Crystal, Symmetry, System, Method, Result
NbPtRu2, P4/mmm, -, DFT-r2SCAN, lowest ω_opt(Γ) (< 0 if imaginary) 125.6 1/cm
AlBiLiO6Sc, R3, -1.5% strain applied along the [1-100] axis, DFT-PBEsol, "lowest ω_opt(Γ) (< 0 if imaginary) 168.0 1/cm; average high-frequency dielectric constant 5.255; n_avg (long-wavelength limit, mean over directions) 2.292"
CaPb2SnTe4, P2/m, "+2.4% [001] uniaxial strain, lateral dimensions fixed", PET-OMat-S (machine-learned potential), lowest ω_opt(Γ) (< 0 if imaginary) -35.38 1/cm
HITeZr, R3m, -, BEEF-vdW, lowest ω_opt(Γ) (< 0 if imaginary) 86.08 1/cm